{"compound": "Sc2RuCo (110)", "space_group": "Fm-3m, cubic", "system": "slab thickness = 4.4 Å", "method": "r2SCAN meta-GGA", "workfunction [eV]": 3.5}
{"compound": "SrPdSb", "space_group": "I41md, tetragonal", "system": "lanthanum dopant on a strontium site, 1/10 substitution", "method": "r2SCAN meta-GGA", "length of lattice vector a [Å]": 4.509, "unit-cell edge length c [Å]": 15.93, "⟨d_NN⟩ (dopant site, 12-fold coordination) [Å]": 3.426, "relative variation of the volume per atom [%]": -0.553}
{"compound": "Zr6ZnSb2", "space_group": "P-62m", "system": "(10-10) surface, 13.2 Å film", "method": "r2SCAN+SOC", "workfunction [eV]": 3.7}
{"compound": "VNi6Si", "space_group": "P4/mmm", "system": "neutral V-on-Ni antisite (next to 8 Ni, 2 Si and 2 V), 32-atom cell, from the pure elements", "method": "GGA-PBEsol", "E_form [eV]": 0.5}